Calculated properties

Task: estimate the r2SCAN meta-GGA result for a random alloy of GaN0.036As0.964 (space group F-43m).
Answer: alloy mixing energy E_mix 29.0 meV per atom, regular-solution coefficient of the mixing energy 1.655 eV per shared site, density 5.32 g/cm3 and relative excess volume V^E/V_Vegard -0.1 %